MgSbZr (space group I4/mmm) by PET-OMat-S (machine-learned potential) (remark: without LO-TO splitting) → highest phonon wavenumber at q = 0 (without LO–TO splitting) 238 1/cm
NiAl2O4 (space group I41/amd), Bi substituting for Ni, 1 in 4 by DFT (PBEsol) → lattice constant a 5.886 Å, c 8.023 Å, average distance from the impurity site to the 4 nearest atoms 2.146 Å, relative change in mean atomic volume 5.822 %
CdHgSe$_{4}$Zn$_{2}$ (space group Pmm2), Li$_\text{Hg}$ center, substituted fraction x = 1/4 by MACE-MPA-0 (machine-learned potential) → substitution energy -1.72 eV
ilmenite-type zinc metasilicate (space group R$\bar{3}$), Pt$_\text{Zn}$ center, x_Pt = 12.5% by hybrid DFT (HSE06) → lattice constant a 4.752 Å, c 14.05 Å, average distance from the impurity site to the 3 nearest atoms 2.142 Å, relative change in mean atomic volume 2.104 %